Calculated properties

a-Ga11S58.8Se25.2Si5 | r²SCAN+D3 (remark: a learned potential made the glass) | formation energy: -0.181 eV/atom
a-Si0.86Al0.14OxNy (N/(N+O) = 0.28) | r2SCAN (remark: a learned potential made the glass) | formation energy: -2.310 eV/atom
a-Si0.56Al0.32Sr0.12O1.72 | r2SCAN (remark: a learned potential made the glass) | formation energy: -3.048 eV/atom
a-Ta0.45Si0.37Mg0.18OxNy (N/(N+O) = 0.26) | r2SCAN (remark: a learned potential made the glass) | formation energy: -2.383 eV/atom
a-Si0.76Sc0.24O1.88 | r2SCAN (remark: a learned potential made the glass) | formation energy: -3.063 eV/atom
a-As5Ge15Sb18Se62 | r²SCAN+D3 (remark: a learned potential made the glass) | formation energy: -0.169 eV/atom
a-Si0.48Sr0.4Ta0.12OxNy (N/(N+O) = 0.14) | r2SCAN (remark: a learned potential made the glass) | formation energy: -2.830 eV/atom
amorphous Si0.67La0.25Ti0.08O1.88 | r2SCAN (remark: a learned potential made the glass) | formation energy: -3.146 eV/atom
a-Si0.39La0.36Sc0.25OxNy (N/(N+O) = 0.3) | r2SCAN (remark: a learned potential made the glass) | formation energy: -2.805 eV/atom
a-Si0.65Sr0.35O1.65 | r2SCAN (remark: a learned potential made the glass) | formation energy: -3.069 eV/atom
amorphous Si42Y41Ti9Sc8 oxynitride with 23% N | r2SCAN (remark: a learned potential made the glass) | formation energy: -2.913 eV/atom
a-Mg0.48Si0.37Ta0.15O1.595 | r2SCAN (remark: a learned potential made the glass) | formation energy: -2.932 eV/atom
amorphous Si15Se52.7Te32.3 | r²SCAN+D3 (remark: a learned potential made the glass) | formation energy: -0.115 eV/atom
a-Ge20S29.1Sb9Te41.9 | r²SCAN+D3 (remark: a learned potential made the glass) | formation energy: -0.090 eV/atom
amorphous Si44Y31Sc25 oxynitride with 21% N | r2SCAN (remark: a learned potential made the glass) | formation energy: -2.976 eV/atom
a-As29S53Si18 | r²SCAN+D3 (remark: a learned potential made the glass) | formation energy: -0.347 eV/atom
amorphous silicon lanthanum magnesium oxide (La/(Si+La+Mg) = 0.32, Mg/(Si+La+Mg) = 0.2) | r2SCAN (remark: a learned potential made the glass) | formation energy: -3.221 eV/atom
a-Si0.57Ta0.43O2.215 | r2SCAN (remark: a learned potential made the glass) | formation energy: -2.926 eV/atom
a-Ge27Se44.5Te28.5 | r²SCAN+D3 (remark: a learned potential made the glass) | formation energy: -0.087 eV/atom
a-Si0.94Ti0.06OxNy (N/(N+O) = 0.33) | r2SCAN (remark: a learned potential made the glass) | formation energy: -2.216 eV/atom
a-Mg0.53Si0.47OxNy (N/(N+O) = 0.11) | r2SCAN (remark: a learned potential made the glass) | formation energy: -2.703 eV/atom
a-Si0.56Ta0.32Al0.12OxNy (N/(N+O) = 0.4) | r2SCAN (remark: a learned potential made the glass) | formation energy: -2.093 eV/atom
a-La0.42Si0.4Y0.1Ti0.08O1.74 | r2SCAN (remark: a learned potential made the glass) | formation energy: -3.410 eV/atom
a-Si0.81Mg0.19OxNy (N/(N+O) = 0.18) | r2SCAN (remark: a learned potential made the glass) | formation energy: -2.523 eV/atom
a-Si0.66Y0.34OxNy (N/(N+O) = 0.18) | r2SCAN (remark: a learned potential made the glass) | formation energy: -2.840 eV/atom
a-Si0.54La0.46OxNy (N/(N+O) = 0.4) | r2SCAN (remark: a learned potential made the glass) | formation energy: -2.514 eV/atom
a-Al0.72Sr0.16Si0.12O1.48 | r2SCAN (remark: a learned potential made the glass) | formation energy: -3.151 eV/atom
a-Si0.71Sc0.29OxNy (N/(N+O) = 0.11) | r2SCAN (remark: a learned potential made the glass) | formation energy: -2.859 eV/atom
a-As58Se42 | r²SCAN+D3 (remark: a learned potential made the glass) | formation energy: 0.026 eV/atom
amorphous As44Ge11Te45 | r²SCAN+D3 (remark: a learned potential made the glass) | formation energy: 0.098 eV/atom
a-Al0.63Si0.28Y0.09O1.64 | r2SCAN (remark: a learned potential made the glass) | formation energy: -3.125 eV/atom
amorphous Si56Ta22Y22 oxynitride with 23% N | r2SCAN (remark: a learned potential made the glass) | formation energy: -2.606 eV/atom